According to RPBE on rescaled rev-vdW-DF2 geometries, subsurface F interstitial in Si/Ti-terminated C54-TiSi2(131) (axes a < b < c, the most weakly bound atom of an adsorbed layer of 5.4 F atoms/nm² (4 per cell), with the others left on the surface, most stable site up to 2.15 Å deep) (remark: the same calculation in rev-vdW-DF2 missed its lab check on pure metals) has an energy referenced to fluorine adsorbed on the surface of 2.59 eV. According to rev-vdW-DF2, subsurface interstitial F under the Si-terminated NiSi2(111) surface (the most weakly bound atom of an adsorbed layer of 9.8 F atoms/nm² (5 per cell), with the others left on the surface, most stable site 2.58 to 5.16 Å deep) (remark: this method missed its lab check on pure metals; reference state: metastable, as a structure with another adatom moved lies lower) has an energy referenced to fluorine adsorbed on the surface of 3.28 eV. At the rev-vdW-DF2 level, interstitial F in the subsurface of Si-terminated ZrSi2(021) (axes c < a < b, the most weakly bound atom of an adsorbed layer of 4.9 F atoms/nm² (3 per cell), with the others left on the surface, most stable site 2.58 to 5.16 Å deep) (remark: this method missed its lab check on pure metals) shows an energy referenced to fluorine adsorbed on the surface of 2.72 eV. According to rev-vdW-DF2, interstitial F in the subsurface region of the Ni-terminated δ-Ni2Si (100) surface (axis order b < a < c, 1.9 nm⁻² of F, most stable site (depth ≤ 2.15 Å)) (remark: this method missed its lab check on pure metals) has an energy referenced to fluorine adsorbed on the surface of 3.30 eV. At the RPBE on rescaled rev-vdW-DF2 geometries level, interstitial F in the subsurface of Al-terminated RuAl(100) (least tightly bound of 4 adsorbed F per cell (5.6 per nm²), incorporated at its most favorable site up to 2.15 Å into the slab, with the others kept on the surface) (remark: the same calculation in rev-vdW-DF2 missed its lab check on pure metals; metastable, as a structure with another adatom moved lies lower; reference state: has an imaginary mode, so a lower structure may lie near) shows an energy referenced to fluorine adsorbed on the surface of 5.23 eV. At the RPBE on rescaled rev-vdW-DF2 geometries level, RuSi(110) (CsCl type) with mixed Ru/Si termination and subsurface interstitial F (weakest-bound F at 5.5 atoms/nm² (4/cell), most stable site at 2.15–4.3 Å depth, others still adsorbed) (remark: the same calculation in rev-vdW-DF2 missed its lab check on pure metals; a host atom moved far off its site; metastable, as a structure with a displaced host atom lies lower; reference state: metastable, as a structure with another adatom moved lies lower) shows an energy referenced to fluorine adsorbed on the surface of 4.58 eV.